Computed values

crystal & space group & system & theory & surface energy σ [J/m2] \\
\hline
(116)-oriented Mn$_{5}$Ga$_{2}$Al surface & I4/mmm & - & DFT (r2SCAN) & 1.53 \\
pentaniobium trisilicide (Nb$_{5}$Si$_{3}$) & I4/mcm & (114) surface & DFT-PBEsol & 2.69 \\
HgCd4Te5 & I-4 & (120) surface & r2SCAN+rVV10 & 0.35 \\
TaRuPd2 & I4/mmm & (112) surface & DFT (r2SCAN) & 2.10 \\